* Dy$_{2}$Mg$_{2}$NiCuBi$_{4}$ (0 0 1) surface (space group Pmm2, No. 25): RPBE (remark: relaxed again to a volume 13% larger than its try's) adsorption energy of H by RPBE 0.59 eV